First-principles data

According to PET-OMat-S (machine-learned potential), substitutional Fe on the Be site (Fe_{Be}) in zinc-blende BeTe (1 in 16) has a substitution energy of 1.6 eV. At the PET-OMAD-S (machine-learned potential) level, substitutional Ga on the In site (Ga_{In}) (next to 6 Au and 4 Cu) in In2CuAu3 in P4mm (1 in 8) shows a substitution energy of -0.1 eV.